When the reaction GeH4(g) → GeH3* + H* (dissociative adsorption) at two bonded surface atoms (bare Ge and bare Ge) on Si(110) with H termination away from the reaction site (in-plane supercell area 1.25 nm²) is calculated with transition-state theory on r²SCAN+rVV10 (remark: this method missed its lab check on barriers), the lg(k/s⁻¹), adsorbed state → TS, at 800 °C is 8.8.
When a substrate-free Hf0.5Zr0.5O2 film 5 cation layers thick, cut parallel to the (100) plane of the non-polar Pbcn crystal (hkl relative to a 4.9 Å × 5.7 Å × 5.2 Å cell, alternating Hf and Zr cation planes, unpassivated) is calculated with r²SCAN+rVV10 (remark: not checked against measurements; the k-mesh can miss a band edge), the ionization energy averaged over both surfaces is 7.58 eV, the χ (mean of both faces) is 3.05 eV and the calculated band-gap energy (counting any surface states) is 4.5 eV.
When the reaction Si-N + HF → Si-F + H-N of one molecule with one Si-N bond in amorphous Si40O40N18C10H14 cell representing SiOCN with 11 at.% H (at one 1.73 Å bond picked for a low transition state, with the attacked Si bonded to 3 O and 1 N, and the leaving N to 1 H and 2 Si at angles of 116° and 116° to the bond, in the product) is calculated with r²SCAN+rVV10 (remark: the glass is a bond-switching model), the distance between the attacked Si and the leaving N is 3.18 Å, the Si–F distance (attacked atom to the molecule's F) is 1.60 Å, the F–H distance (F from the molecule, H the transferred atom) is 2.81 Å and the distance of the transferred hydrogen atom from the leaving nitrogen atom is 1.01 Å.
We ran r²SCAN-D4/SMD//B3LYP-D4 with no outer waters on Cl⁻ coordination to aqueous [NiCl3(H2O)3]⁻ that releases H2O and forms [NiCl4(H2O)2]²⁻ (remark: the same calculation in ωB97M-V/SMD missed its lab check; the method's mean absolute error on like measurements is 8.8 log units; a species may have a lower form) and found that its common logarithm of the equilibrium binding constant at 25 °C is -0.7.
When the gas-phase dissociation iPr-amd → (CH3)2CHNC(CH3)N + iPr (parent molecule: the neutral radical of the N,N'-diisopropylacetamidinato ligand) is calculated with PBE0-D3(BJ)//ωB97X-D3(BJ) (remark: not checked against measurements), the dissociation energy at 0 K is 3.03 eV.
When a surface Ga atom (bonded to 3 O, and to O of the adsorbate; 0.1 Å below the adsorbate-free surface's top heavy atom) beside the adsorbed product of the step MoO2Cl2 → MoO2Cl* + Cl* on beta-Ga2O3 (010) (clean surface) (adsorbed at an areal density of 0.73/nm²) is calculated with r²SCAN ΔSCF on r²SCAN+rVV10 geometries (remark: its lab check passed, but had no case like this; the surface is metastable, as it has a lower form; its calibration, in a metal, may not carry over; the product may have lower forms), the gallium 2p3/2 ionisation energy referred to the adsorbate-free surface's vacuum level after calibration against a single measured line is 1122.96 eV.
When acac adsorbed on Al-terminated θ-CuAl2(001) precovered with 10.9 O per nm² (1.46 nm² cell, acac: acetylacetonate) is calculated with optB88-vdW//rev-vdW-DF2 (remark: the same calculation in rev-vdW-DF2 missed its lab check on clean surfaces; the surface itself rearranges; the layer has a lower arrangement that the search missed; may include a further rebuilding of the surface), the formation energy referenced to gas-phase CH4, H2O and H2 is 2.20 eV and the change in adsorption energy relative to the clean surface (positive = weaker binding) is 0.01 eV.
We ran ωB97M-V//ωB97X-D3(BJ) on the gas-phase dissociative electron attachment e⁻ + SiF3(OtBu) → SiF3⁻ + OtBu (remark: not checked against measurements) and found that its reaction threshold energy from thermochemistry at 0 K is 3.00 eV.
We ran DFT (r2SCAN) on the 14 O atoms (those within 4 Å of the defect) at an O vacancy holding one H (charge -1; as H on metal; the missing O was bonded to 4 In; nearest metals In at 2.0 Å, In at 2.1 Å, In at 2.2 Å, In at 2.8 Å and Ga at 3.3 Å) in amorphous oxide of In and Ga in the atomic ratio 1:2 (remark: not checked against measurements; a learned potential made the glass; metals trap two of the electrons, and in HSE06 such forms are almost never as stable as charge +1; without the cell's charged background, about 0.2 eV higher per unit of positive charge) and found that its mean O 1s binding energy shift in the initial-state approximation, relative to the same atoms without the defect is -0.22 eV.
We ran one-shot HSE06 on r²SCAN+rVV10 orbitals and geometries on a free-standing (111) film of 5 cation layers cut from cubic (Fm-3m) HfO2 (at +1.5% biaxial strain, bare, held to its symmetry) (remark: not checked against measurements; keeps its phase only while its symmetry is held; the k-mesh can miss a band edge) and found that its ionization energy averaged over both surfaces is 7.78 eV, its χ (mean of both faces) is 2.15 eV and its calculated band-gap energy (counting any surface states) is 5.6 eV.
When the gas-phase fragmentation of precursor ion TaO(OH)⁺ to product ion TaO⁺ and neutral OH is calculated with ωB97M-V//ωB97X-D3(BJ) (remark: not checked against measurements), the energy of dissociation at 0 K is 5.42 eV.
When the aqueous cleavage of the Ge-Ge bond of GeH2(GeH3)-GeH3 (a cluster model of germanium) by water (helped by HF) (3 further explicit waters, etchant at 1 mol/L, direct path with no adduct) is calculated with ωB97M-V/SMD//B3LYP-D4 (remark: this method missed its lab check; ωB97M-V's barriers for Ge and SiGe are far above those from measured etch rates), the gas-phase electronic contribution to ΔG‡ at 25 °C is 187.4 kJ mol⁻¹, the continuum solvation contribution to ΔG‡ at 25 °C is -68.2 kJ mol⁻¹, the contribution of the zero-point energy change to the free energy of activation at 25 °C is -4.5 kJ mol⁻¹, the thermal enthalpy term in the activation free energy at 25 °C is 3.3 kJ mol⁻¹ and the contribution of the entropy of activation to ΔG‡ at 25 °C (−TΔS‡) is 46.9 kJ mol⁻¹.
When full-Heusler ScPd2Sn is calculated with PBEsol + Boltzmann transport with electron-phonon scattering (remark: the same calculation in r2SCAN missed its lab check on Hall coefficients for a constant mean free path), the ordinary Hall effect (OHE) coefficient at 295 K (weak field, negative for electrons) is 11.1 ×10⁻¹⁰ m³/C and the phonon-limited Hall mobility μ_H at 295 K is 21 cm² V⁻¹ s⁻¹.
When an N atom (in C9H24HfN3; bonded to 2 C and Hf) of the adsorbed product of the step Hf(NEtMe)4 → Hf(NEtMe)3* + NEtMe* on clean α-Al2O3(0001) slab (adsorbed at an areal density of 0.73/nm²) is calculated with r²SCAN+rVV10 (remark: the product may have lower forms), the length of the N–C bond is 1.46 Å, the length of the N–Hf bond is 2.00 Å and the height h above the top non-H atom of the adsorbate-free slab is 2.9 Å.
We ran HSE06 on r²SCAN geometries on shear displacement of 1/2[110] across the (001) slip plane in BAs (#216) (interplanar spacing 1.20 Å at the slip plane) (remark: not checked against measurements) and found that its unstable stacking energy, atoms relaxed only perpendicular to the fault plane is 5322 mJ/m².
When vacancy-assisted Mo migration in TaC (#225) (replacing tantalum, paired with a vacancy on the Ta sublattice, rich limits from elemental solids or vacancy formation energy falling to zero, secondary compounds ignored) is calculated with PBEsol on r²SCAN geometries (remark: the same calculation in r2SCAN missed its lab check; a lower path may be missing; diffusion in real samples may be far faster), the diffusion activation energy at the equilibrium vacancy concentration under Ta-rich conditions is 8.41 eV and the diffusion activation energy at the equilibrium vacancy concentration under C-rich conditions is 7.98 eV.